First-principles data

ωB97M-V/SMD//B3LYP-D4 gives the first intermediate in Ti–O bond rupture by aqueous HF<sub>2</sub>⁻ attack on a Ti(OH)<sub>2</sub>F–OTi(OH)<sub>3</sub> cluster representing TiO<sub>2</sub> (3 further explicit waters, etchant at 1 mol/L, a path on which the metal first binds the new group; at this point: with the bond whole and a new group other than water on the metal) a Wiberg bond order (WBO) of the titanium–oxygen bond to the leaving group of 0.91, a charge of the central Ti in Knizia's intrinsic atomic orbital scheme of 1.57 e and an IAO partial charge of the leaving oxygen atom of -0.74 e.
PBE0-D3(BJ) predicts that gaseous CuCp(PEt3) has a distance from the central Cu to the ligand C atom of 2.196 angstrom, a distance from the central Cu to the ligand P atom of 2.114 angstrom, an intrinsic atomic orbital partial charge on the central copper of 0.68 e and a net Bader charge on the Cu center of 0.34 e.
HSE06-D3//r2SCAN+rVV10 gives N,N'-diisopropyl-N'',N''-dimethylguanidine adsorbed on hydroxylated α-Al2O3(0001), with 15.3 bridging OH per nm² (adsorbed as the whole molecule, 0.73 per square nanometre) (remark: not checked against measurements) an adsorption energy (negative if bound) of -1.07 eV.
ωB97M-V//ωB97X-D3(BJ) predicts that gaseous W(CO)4 (name: tetracarbonyltungsten) (remark: not checked against measurements; far from the other functionals) has an AIE of 7.83 eV.
r2SCAN predicts that an O atom (neighbours Ga at 1.83 Å (which has 3 O), Zn at 1.90 Å (4 O), Zn at 2.02 Å (5 O); 2.44 Å from the defect) at an O vacancy holding one H (charge -1; as H on metal; the missing O was bonded to 2 Ga and 1 Zn; nearest metals Ga at 1.8 Å, Zn at 1.9 Å, Ga at 2.7 Å, Ga at 3.1 Å and Ga at 3.4 Å) in amorphous In-Ga-Zn oxide (In:Ga:Zn = 1:1:4) (remark: such values missed their lab check; a learned potential made the glass; it may ionize in a larger cell; metals trap two of the electrons, and in HSE06 such forms are almost never as stable as charge +1; the sign means little, as η is near 1) has a ¹⁷O C_Q of 2.73 MHz and an electric field gradient asymmetry parameter of 0.91.
transition-state theory on r2SCAN+rVV10 predicts that HfCl4 adsorbed on a full inhibitor layer of 1-octanethiol (bound by OctSH → C8H17S* + ½ H2; 6.1 per nm²) on clean Cu(111) surface (supercell area 1.48 nm², p<sub>gas</sub> = 10 Pa) (remark: not checked against measurements; with estimated vibrations) has a log10 of the equilibrium site occupancy (fraction of sites) by the intact molecule at 250 °C, neglecting reactions of -10.7.
rev-vdW-DF2 on r2SCAN+rVV10 geometries predicts that one Ar atom in sp²-bonded amorphous BN (in a ring of 8 B and 8 N atoms at the bottleneck of a single cell, with a closest contact of 2.43 Å (Ar–B), centered 1.28 Å from the nearest atom in the unperturbed amorphous structure) (remark: not checked against measurements; the glass is a bond-switching model; bonds of the glass change) has an E<sub>a</sub> for permeation (highest transition state on the easiest route through the glass vs. the free gas) of 3.35 eV and a diffusion activation energy E<sub>D</sub> (maximum along the most favourable pathway through the glass, measured from the most stable site) of 3.59 eV.
PBEsol on HSE06 geometries predicts that interstitial Ir in alpha-quartz SiO2 (space group P3221) (charge +1, spin 1, about C2 symmetry, nucleus: Ir with 2 O at 2.08 Å, part of the defect and with the most spin) (remark: transition-metal guests' couplings missed their lab check; the orbital term is left out, and may be large; the isotropic part lacks core polarization) has an axial ¹⁹³Ir hyperfine coupling b (A∥ = a + 2b) of 4.13 MHz.
PBE0-D3(BJ)//ωB97X-D3(BJ) predicts that gaseous WCl5(OH2) (name: aquapentachlorotungsten) (remark: not checked against measurements) has a first vertical ionization energy of 8.37 eV, a vertical EA of 2.95 eV, an AEA of 3.25 eV and a vertical detachment energy (VDE) of the anion of 3.53 eV.
rev-vdW-DF2 predicts that F on Te's site in free-standing monolayer 2H-MoTe2 (remark: not checked against measurements) has a neutral defect formation energy referenced to F<sub>2</sub> gas and solid Te of -1.07 eV.
r2SCAN+rVV10 gives monoclinic (P21/c) HfO2 with Gd on 6.25% of the cation sites and compensating vacancies on 1.56% of the O sites (clamped to the polar phase's (111) plane at -2% biaxial strain, in its own lowest orientation, one quasi-random Hf30Gd2O63 cell) (remark: not checked against measurements; the monoclinic phase is strongly distorted) a shortest axis of the pseudocubic unit cell of 5.068 angstrom, a second-longest pseudocubic lattice parameter of 5.138 angstrom and a largest pseudocubic lattice parameter of 5.313 angstrom.
r2SCAN with semicore states gives an O atom (bonded to 2 In and 1 Ga at 1.88 to 2.14 Å) in amorphous indium-gallium oxide (1:1 In:Ga) (quenched, defect-free, sample ID 3) (remark: such values missed their lab check; a learned potential made the glass) a ¹⁷O C_Q of 5.66 MHz.
r2SCAN+rVV10 predicts that the La<sub>2</sub>O<sub>3</sub> (0001) facet (hexagonal phase, hydroxylated with OH, rearranged) after an areal HCl uptake of 6.7 nm⁻² (1.20 nm² supercell) (remark: a rebuilt layer, which a real surface needn't reach) has a Q<sub>Bader</sub> (mean) of added H bound to 1 O of 0.59 e and a ⟨d(H–O)⟩ for added H bonded to 1 O of 0.975 angstrom.
rev-vdW-DF2 gives H loss from cyclo[CCH<sub>2</sub>CH<sub>2</sub>CHCCH<sub>2</sub>CH<sub>2</sub>CH]* to the surface, giving cyclo[CCH<sub>2</sub>CH<sub>2</sub>CHCCHCH<sub>2</sub>CH]* + H*, on Ir(111) (remark: this method missed its lab check) an energy barrier for the surface reaction from the adsorbed initial state of 0.32 eV.
transition-state theory on rev-vdW-DF2//r2SCAN+rVV10 gives the reaction SiH3Cl(g) → SiH3* + Cl* (dissociative adsorption) at the two atoms of one dimer (bare Ge and bare Ge) on hydrogen-passivated (2×1) reconstruction of the germanium (001) surface, outside the reaction site (2.56 nm² supercell) (remark: r2SCAN+rVV10 missed its lab check on barriers) a log rate (base 10, s⁻¹ per free site) with the gas at 1 Torr as the initial state, at 300 °C of 0.4, a log rate (base 10, s⁻¹ per free site) with the gas at 1 Torr as the initial state, at 400 °C of 0.7, a log rate (base 10, s⁻¹ per free site) with the gas at 1 Torr as the initial state, at 500 °C of 0.9, a lg(k/s⁻¹), adsorbed state → TS, at 300 °C of 7.8, a lg(k/s⁻¹), adsorbed state → TS, at 400 °C of 8.4 and a lg(k/s⁻¹), adsorbed state → TS, at 500 °C of 8.8.
r2SCAN predicts that hcp Ru(0001) roughened by a half-monolayer strip of its own atoms between two straight steps (steps spaced roughly 14.1 Å apart, supercell area A = 76 Å²) (remark: not checked against measurements) has a share of surface-reflected electrons that conserve k∥ of 0.31 and a fraction of electrons reflected into a different band of 0.34.